Computed values

With DFT-r2SCAN, we obtain for H at the symmetric Σ5 (310)[001] tilt GB in Mo (bcc) (interstitial, 6.37 solute atoms per nm²) a shortest H–Mo interatomic distance of 1.97 Å, a H solute Bader net charge of -0.44 e and a Δδ_n (normal expansion, relative to clean GB) of 0.06 Å.